HSE06 hybrid DFT run on InScN (In content 63.3%) (P6₃mc), chemically disordered alloy finished: calculated band gap = 2.18 eV
HSE06 hybrid DFT run on CdS0.5Te0.5 (P63mc), random alloy finished: calculated band gap = 1.51 eV
HSE06 hybrid DFT run on VCrO₃ (R-3c), chemically disordered alloy finished: calculated band gap = 2.62 eV
HSE06 hybrid DFT run on LaV₀.₅Y₀.₅O₃ (Pnma), chemically disordered alloy finished: calculated band gap = 2.87 eV
HSE06 hybrid DFT run on Y0.5Gd0.5TiO3 (Pnma), random alloy finished: calculated band gap = 2.11 eV
HSE06 hybrid DFT run on Ag₀.₉Cu₀.₁AlO₂ (R-3m), chemically disordered alloy finished: calculated band gap = 2.77 eV
HSE06 hybrid DFT run on W(Te₀.₁₁₆₅Se₀.₈₈₃₅)₂ (P6₃/mmc), chemically disordered alloy finished: calculated band gap = 1.51 eV
HSE06 hybrid DFT run on MgTi0.5Ge0.5O3 (R-3), random alloy finished: calculated band gap = 5.30 eV